Calculated properties

## CdHgSeTe (space group No. 119)
PBEsol+D3(BJ) results
remark: doubtful: it includes the strain energy of another functional's geometry
relative energy vs. Pmm2 ordering: -0.973 meV per atom